First-principles data

PET-OMat-S (machine-learned potential) run on monoclinic Ga4PAsSb2 in Cm, #8, [001], [010] shear strain component = +4.5% finished: energy relative to the unstrained cell = 5.529 meV/atom, shear stress = 1.532 GPa
PET-OMat-S (machine-learned potential) run on orthorhombic Pd2FeSe2 in Ibam, #72, ε = -2.4% along [010], all other strain components zero finished: energy relative to the unstrained cell = 5.265 meV/atom, uniaxial stress, positive in tension = -4.545 GPa
HSE12s run on orthorhombic GaAlPd2Mg6 in Pmm2, #25, ε = +1% along [010], all other strain components zero (remark: doubtful) finished: energy relative to the unstrained cell = 0.517 meV/atom
PBEsol run on monoclinic Sn3Pb4S6Se in Cm, #8, ε_[010] = -2%, uniaxial finished: energy relative to the unstrained cell = 2.065 meV/atom, uniaxial stress, positive in tension = -1.248 GPa
r²SCAN run on orthorhombic HfBa2OS3 in Immm, #71, +1% biaxial strain in (001), no Poisson relaxation finished: energy relative to the unstrained cell = 2.871 meV/atom, mean in-plane stress, positive in tension = 2.027 GPa
PBEsol run on φ-AgIn2 in I4/mcm, +1.5% uniaxial strain along [001], other dimensions held (remark: doubtful: the k-mesh, or the interpolation on it, may be too coarse) finished: energy relative to the unstrained cell = 0.796 meV/atom, uniaxial stress, positive in tension = 1.437 GPa
PET-OMat-S (machine-learned potential) run on orthorhombic Al2PdFe2B2 in Cmmm, #65, -1.6% equibiaxial strain in (001) finished: energy relative to the unstrained cell = 5.360 meV/atom, mean in-plane stress, positive in tension = -5.165 GPa
PBEsol run on monoclinic Li2RbTlTeSe in Pm, #6, +1.5% equibiaxial strain in (001) finished: energy relative to the unstrained cell = 1.442 meV/atom, mean in-plane stress, positive in tension = 0.597 GPa
GFN1-xTB (tight binding) run on hcp Cu, +1.5% equibiaxial strain in (0001) finished: energy relative to the unstrained cell = 1.761 meV/atom, mean in-plane stress, positive in tension = 1.515 GPa
CHGNet 0.3.0 (machine-learned potential) run on cubic NbSrO3, +1.6% biaxial strain in (111), no Poisson relaxation finished: energy relative to the unstrained cell = 5.953 meV/atom, mean in-plane stress, positive in tension = 4.289 GPa
PET-OMat-S (machine-learned potential) run on Ba4Sn3Ge9 in Cm, +1.6% uniaxial strain along [001] finished: energy relative to the unstrained cell = 1.136 meV/atom, uniaxial stress, positive in tension = 0.829 GPa
PBEsol run on tetragonal SnAl4SiTe2 in I-4, #82, +2% equibiaxial strain in (001) finished: energy relative to the unstrained cell = 4.929 meV/atom, mean in-plane stress, positive in tension = 1.406 GPa